Computed values

Q: What does ωB97M-V//ωB97X-D3(BJ) give for gaseous LaCl3(NH3) (name: amminetrichlorolanthanum)?
A: The La 5d component of the MO hosting the attached electron after geometry relaxation of the anion is 40 %, the La 6s component of the MO hosting the attached electron after geometry relaxation of the anion is 36 %, the share of the attached electron's orbital in the relaxed anion not accounted for by the isolated atoms' occupied shells is 19 % and the root-mean-square radius of the excess electron's orbital at the optimized anion geometry is 2.6 Å.

Q: What does ωB97M-V//ωB97X-D3(BJ) give for gaseous LaMe (name: methyllanthanum)?
A: The La 5d component of the MO hosting the attached electron after geometry relaxation of the anion is 89 %, the La 6s component of the MO hosting the attached electron after geometry relaxation of the anion is 4 %, the share of the attached electron's orbital in the relaxed anion not accounted for by the isolated atoms' occupied shells is 7 % and the root-mean-square radius of the excess electron's orbital at the optimized anion geometry is 2.0 Å.